Computed values

r2SCAN on HSE06 geometries predicts that substitutional O on the N site next to H in an interstitial position in Al1 N1 (charge +1, spin 1/2, about Cs symmetry) (remark: this charge is never the stable one) has a net spin on all the Al atoms of 0.07 electrons, a net spin on all the H atoms of 0.51 electrons, a net spin on all the N atoms of 0.40 electrons and a net spin on all the O atoms of 0.02 electrons.
r2SCAN on HSE06 geometries predicts that an Al vacancy in α-Al₂O₃ (charge 0, spin 3/2, about C3 symmetry) (remark: the ground state is unsure) has a net spin on all the Al atoms of -0.04 electrons and a net spin on all the O atoms of 3.04 electrons.